Task: estimate the PBEsol+D3(BJ) result for a neutral vacant P site (site 1 of 2) in B3P2As (P3m1) (24-atom cell) (remark: doubtful: the cell, or its vacuum, may be too small for this result).
Answer: M_tot per cell 1 μ_B and maximum site-projected spin moment 0.271 μ_B

Task: estimate the r2SCAN meta-GGA result for O substituting for N (site 1 of 2) in Al6N2P3As (Cm) (1 in 6).
Answer: M_tot per cell 1 μ_B and maximum site-projected spin moment 0.102 μ_B